DFT results

compound  space group  case  theory  remark  result
tetragonal GeO<sub>2</sub>  -  iridium-for-germanium substitution (IrGe), lowest-energy configuration for each charge state  hybrid DFT (HSE06)  the supercell may bias an open shell's anisotropy; not checked against measurements  change in defect formation energy at -1.5% volumetric strain under hydrostatic deformation, charge state +1, Fermi level at the VBM 99 meV; change in defect formation energy at +1.5% volumetric strain under hydrostatic deformation, charge state +1, Fermi level at the VBM -94 meV; formation enthalpy change of the defect in charge state +1 with -2% equibiaxial strain in the (001) plane, Fermi energy at the valence-band edge 73 meV; formation enthalpy change of the defect in charge state +1 with +2% equibiaxial strain in the (001) plane, Fermi energy at the valence-band edge -53 meV; ΔE^f (q = +1, E<sub>F</sub> = E<sub>v</sub>, σ ∥ [100], ε = -1%) 1 meV; ΔE^f (q = +1, E<sub>F</sub> = E<sub>v</sub>, σ ∥ [100], ε = +1%) -16 meV
monoclinic HfO<sub>2</sub>  -  scandium-vacancy pair (ScHf–VO), lowest-energy configuration for each charge state  hybrid DFT (HSE06)  not checked against measurements  change in defect formation energy at -1.5% volumetric strain under hydrostatic deformation, charge state -1, Fermi level at the VBM -11 meV; change in defect formation energy at +1.5% volumetric strain under hydrostatic deformation, charge state -1, Fermi level at the VBM 16 meV; formation enthalpy change of the defect in charge state -1 with -2% equibiaxial strain in the (001) plane, Fermi energy at the valence-band edge 57 meV; formation enthalpy change of the defect in charge state -1 with +2% equibiaxial strain in the (001) plane, Fermi energy at the valence-band edge -81 meV; ΔE^f (q = -1, E<sub>F</sub> = E<sub>v</sub>, σ ∥ [100], ε = -1%) 40 meV; ΔE^f (q = -1, E<sub>F</sub> = E<sub>v</sub>, σ ∥ [100], ε = +1%) -43 meV
4H-SiC  P63mc  Mg on Si's site next to vanadium (V, which isn't a vacancy) on Si's site, in its lowest form at each charge  hybrid DFT (HSE06)  not checked against measurements  change in defect formation energy at -1.5% volumetric strain under hydrostatic deformation, charge state -1, Fermi level at the VBM 208 meV; change in defect formation energy at +1.5% volumetric strain under hydrostatic deformation, charge state -1, Fermi level at the VBM -206 meV; formation enthalpy change of the defect in charge state -1 with -2% equibiaxial strain in the (001) plane, Fermi energy at the valence-band edge 488 meV; formation enthalpy change of the defect in charge state -1 with +2% equibiaxial strain in the (001) plane, Fermi energy at the valence-band edge -706 meV; change in defect formation energy at -1% strain under uniaxial stress along [100] for charge state -1, most favorable orientation, Fermi level at the VBM 42 meV; change in defect formation energy at +1% strain under uniaxial stress along [100] for charge state -1, most favorable orientation, Fermi level at the VBM -162 meV
baddeleyite (ZrO<sub>2</sub>)  -  aluminum-tantalum pair (AlZr–TaZr), lowest-energy configuration for each charge state  hybrid DFT (HSE06)  the supercell may bias an open shell's anisotropy; not checked against measurements  change in defect formation energy at -1.5% volumetric strain under hydrostatic deformation, charge state -1, Fermi level at the VBM -125 meV; change in defect formation energy at +1.5% volumetric strain under hydrostatic deformation, charge state -1, Fermi level at the VBM 146 meV; formation enthalpy change of the defect in charge state -1 with -2% equibiaxial strain in the (001) plane, Fermi energy at the valence-band edge -426 meV; formation enthalpy change of the defect in charge state -1 with +2% equibiaxial strain in the (001) plane, Fermi energy at the valence-band edge 385 meV; ΔE^f (q = -1, E<sub>F</sub> = E<sub>v</sub>, σ ∥ [100], ε = -1%) -6 meV; ΔE^f (q = -1, E<sub>F</sub> = E<sub>v</sub>, σ ∥ [100], ε = +1%) 14 meV
ZrHfO<sub>4</sub>  Pc, No. 7  tantalum-vacancy pair (TaHf–VO), ordered alloy, lowest-energy configuration for each charge state  hybrid DFT (HSE06)  not checked against measurements  change in defect formation energy at -1.5% volumetric strain under hydrostatic deformation, charge state +3, Fermi level at the VBM -4 meV; change in defect formation energy at +1.5% volumetric strain under hydrostatic deformation, charge state +3, Fermi level at the VBM -20 meV; formation enthalpy change of the defect in charge state +3 with -2% equibiaxial strain in the (001) plane, Fermi energy at the valence-band edge 112 meV; formation enthalpy change of the defect in charge state +3 with +2% equibiaxial strain in the (001) plane, Fermi energy at the valence-band edge -225 meV; ΔE^f (q = +3, E<sub>F</sub> = E<sub>v</sub>, σ ∥ [100], ε = -1%) 60 meV; ΔE^f (q = +3, E<sub>F</sub> = E<sub>v</sub>, σ ∥ [100], ε = +1%) -78 meV
cubic diamond (C)  -  beryllium-beryllium pair (BeC–BeC), lowest-energy configuration for each charge state  hybrid DFT (HSE06)  -  change in defect formation energy at -1.5% volumetric strain under hydrostatic deformation, charge state -2, Fermi level at the VBM 334 meV; change in defect formation energy at +1.5% volumetric strain under hydrostatic deformation, charge state -2, Fermi level at the VBM -335 meV; strain-induced change in formation energy of the defect in charge state -2 with the Fermi level at the valence band maximum, most favourable orientation, (001) biaxial strain of -2% 434 meV; strain-induced change in formation energy of the defect in charge state -2 with the Fermi level at the valence band maximum, most favourable orientation, (001) biaxial strain of +2% -1340 meV; change in defect formation energy at -1% strain under uniaxial stress along [110] for charge state -2, most favorable orientation, Fermi level at the VBM -11 meV; change in defect formation energy at +1% strain under uniaxial stress along [110] for charge state -2, most favorable orientation, Fermi level at the VBM -404 meV
HfSiO<sub>4</sub>  I4<sub>1</sub>/amd, No. 141  boron-phosphorus pair (BSi–PSi), lowest-energy configuration for each charge state  hybrid DFT (HSE06)  not checked against measurements  change in defect formation energy at -1.5% volumetric strain under hydrostatic deformation, charge state 0 -193 meV; change in defect formation energy at +1.5% volumetric strain under hydrostatic deformation, charge state 0 179 meV; formation enthalpy change of the defect in charge state 0 with -2% equibiaxial strain in the (001) plane -224 meV; formation enthalpy change of the defect in charge state 0 with +2% equibiaxial strain in the (001) plane 103 meV; strain-induced shift in formation energy for the lowest-energy defect orientation, uniaxial stress along [100], -1% strain, q = 0 -46 meV; strain-induced shift in formation energy for the lowest-energy defect orientation, uniaxial stress along [100], +1% strain, q = 0 30 meV
β-Ga<sub>2</sub>O<sub>3</sub>  C2/m, No. 12  beryllium-iron pair (BeGa–FeGa), lowest-energy configuration for each charge state  hybrid DFT (HSE06)  the supercell may bias an open shell's anisotropy; not checked against measurements  change in defect formation energy at -1.5% volumetric strain under hydrostatic deformation, charge state +1, Fermi level at the VBM -150 meV; change in defect formation energy at +1.5% volumetric strain under hydrostatic deformation, charge state +1, Fermi level at the VBM 138 meV; formation enthalpy change of the defect in charge state +1 with -2% equibiaxial strain in the (001) plane, Fermi energy at the valence-band edge -507 meV; formation enthalpy change of the defect in charge state +1 with +2% equibiaxial strain in the (001) plane, Fermi energy at the valence-band edge 568 meV; ΔE^f (q = +1, E<sub>F</sub> = E<sub>v</sub>, σ ∥ [100], ε = -1%) -66 meV; ΔE^f (q = +1, E<sub>F</sub> = E<sub>v</sub>, σ ∥ [100], ε = +1%) 66 meV
zinc-blende GaP  F-43m  Mg on Ga's site next to Si on Ga's site, in its lowest form at each charge  hybrid DFT (HSE06)  not checked against measurements  change in defect formation energy at -1.5% volumetric strain under hydrostatic deformation, charge state 0 21 meV; change in defect formation energy at +1.5% volumetric strain under hydrostatic deformation, charge state 0 -22 meV; formation energy relative to the unstrained crystal at -2% biaxial strain in the (001) plane, most stable orientation, defect charge 0 14 meV; formation energy relative to the unstrained crystal at +2% biaxial strain in the (001) plane, most stable orientation, defect charge 0 -59 meV; strain-induced shift in formation energy for the lowest-energy defect orientation, uniaxial stress along [110], -1% strain, q = 0 3 meV; strain-induced shift in formation energy for the lowest-energy defect orientation, uniaxial stress along [110], +1% strain, q = 0 -16 meV
cubic InP  F-43m, No. 216  tin-for-indium substitution (SnIn), lowest-energy configuration for each charge state  hybrid DFT (HSE06)  -  change in defect formation energy at -1.5% volumetric strain under hydrostatic deformation, charge state +1, Fermi level at the VBM 10 meV; change in defect formation energy at +1.5% volumetric strain under hydrostatic deformation, charge state +1, Fermi level at the VBM -8 meV; formation enthalpy change of the defect in charge state +1 with -2% equibiaxial strain in the (001) plane, Fermi energy at the valence-band edge 87 meV; formation enthalpy change of the defect in charge state +1 with +2% equibiaxial strain in the (001) plane, Fermi energy at the valence-band edge 116 meV; ΔE^f (q = +1, E<sub>F</sub> = E<sub>v</sub>, σ ∥ [110], ε = -1%) 54 meV; ΔE^f (q = +1, E<sub>F</sub> = E<sub>v</sub>, σ ∥ [110], ε = +1%) 30 meV
diamond-cubic Ge  -  iron on a lattice site (FeGe), lowest-energy configuration for each charge state  hybrid DFT (HSE06)  the spin is unsure  change in defect formation energy at -1.5% volumetric strain under hydrostatic deformation, charge state -1, Fermi level at the VBM 14 meV; change in defect formation energy at +1.5% volumetric strain under hydrostatic deformation, charge state -1, Fermi level at the VBM -15 meV; strain-induced change in formation energy of the defect in charge state -1 with the Fermi level at the valence band maximum, most favourable orientation, (001) biaxial strain of -2% -102 meV; strain-induced change in formation energy of the defect in charge state -1 with the Fermi level at the valence band maximum, most favourable orientation, (001) biaxial strain of +2% -222 meV; change in defect formation energy at -1% strain under uniaxial stress along [110] for charge state -1, most favorable orientation, Fermi level at the VBM -66 meV; change in defect formation energy at +1% strain under uniaxial stress along [110] for charge state -1, most favorable orientation, Fermi level at the VBM -54 meV
zinc-blende ZnSe  -  lithium-nitrogen pair (LiZn–NSe), lowest-energy configuration for each charge state  hybrid DFT (HSE06)  not checked against measurements  change in defect formation energy at -1.5% volumetric strain under hydrostatic deformation, charge state -1, Fermi level at the VBM -127 meV; change in defect formation energy at +1.5% volumetric strain under hydrostatic deformation, charge state -1, Fermi level at the VBM 105 meV; strain-induced change in formation energy of the defect in charge state -1 with the Fermi level at the valence band maximum, most favourable orientation, (001) biaxial strain of -2% -217 meV; strain-induced change in formation energy of the defect in charge state -1 with the Fermi level at the valence band maximum, most favourable orientation, (001) biaxial strain of +2% 10 meV; change in defect formation energy at -1% strain under uniaxial stress along [110] for charge state -1, most favorable orientation, Fermi level at the VBM -87 meV; change in defect formation energy at +1% strain under uniaxial stress along [110] for charge state -1, most favorable orientation, Fermi level at the VBM -5 meV
corundum (Al<sub>2</sub>O<sub>3</sub>)  -  hafnium-lanthanum pair (HfAl–LaAl), lowest-energy configuration for each charge state  hybrid DFT (HSE06)  not checked against measurements  change in defect formation energy at -1.5% volumetric strain under hydrostatic deformation, charge state +1, Fermi level at the VBM 694 meV; change in defect formation energy at +1.5% volumetric strain under hydrostatic deformation, charge state +1, Fermi level at the VBM -673 meV; formation enthalpy change of the defect in charge state +1 with -2% equibiaxial strain in the (001) plane, Fermi energy at the valence-band edge 1915 meV; formation enthalpy change of the defect in charge state +1 with +2% equibiaxial strain in the (001) plane, Fermi energy at the valence-band edge -1557 meV; change in defect formation energy at -1% strain under uniaxial stress along [100] for charge state +1, most favorable orientation, Fermi level at the VBM 327 meV; change in defect formation energy at +1% strain under uniaxial stress along [100] for charge state +1, most favorable orientation, Fermi level at the VBM -281 meV
β-Si3N4  P63/m  Hf on Si's site next to Hf on Si's site, in its lowest form at each charge  hybrid DFT (HSE06)  not checked against measurements  change in defect formation energy at -1.5% volumetric strain under hydrostatic deformation, charge state -2, Fermi level at the VBM 579 meV; formation enthalpy change of the defect in charge state -2 with -2% equibiaxial strain in the (001) plane, Fermi energy at the valence-band edge 867 meV; change in defect formation energy at -1% strain under uniaxial stress along [100] for charge state -2, most favorable orientation, Fermi level at the VBM 32 meV; change in defect formation energy at +1% strain under uniaxial stress along [100] for charge state -2, most favorable orientation, Fermi level at the VBM -189 meV
alpha-quartz SiO<sub>2</sub>  P3<sub>2</sub>21, No. 154  tin-vacancy pair (SnSi–VO), lowest-energy configuration for each charge state  hybrid DFT (HSE06)  not checked against measurements  change in defect formation energy at -1.5% volumetric strain under hydrostatic deformation, charge state 0 10 meV; change in defect formation energy at +1.5% volumetric strain under hydrostatic deformation, charge state 0 -9 meV; formation enthalpy change of the defect in charge state 0 with -2% equibiaxial strain in the (001) plane 12 meV; formation enthalpy change of the defect in charge state 0 with +2% equibiaxial strain in the (001) plane -15 meV; strain-induced shift in formation energy for the lowest-energy defect orientation, uniaxial stress along [100], -1% strain, q = 0 -3 meV; strain-induced shift in formation energy for the lowest-energy defect orientation, uniaxial stress along [100], +1% strain, q = 0 -20 meV
diamond cubic Si  Fd-3m, No. 227  platinum-oxygen pair (Pt<sub>Si</sub>–O<sub>i</sub>), lowest-energy configuration for each charge state  hybrid DFT (HSE06)  -  change in defect formation energy at -1.5% volumetric strain under hydrostatic deformation, charge state 0 89 meV; change in defect formation energy at +1.5% volumetric strain under hydrostatic deformation, charge state 0 -87 meV; formation energy relative to the unstrained crystal at -2% biaxial strain in the (001) plane, most stable orientation, defect charge 0 -162 meV; formation energy relative to the unstrained crystal at +2% biaxial strain in the (001) plane, most stable orientation, defect charge 0 -294 meV; strain-induced shift in formation energy for the lowest-energy defect orientation, uniaxial stress along [110], -1% strain, q = 0 -89 meV; strain-induced shift in formation energy for the lowest-energy defect orientation, uniaxial stress along [110], +1% strain, q = 0 -165 meV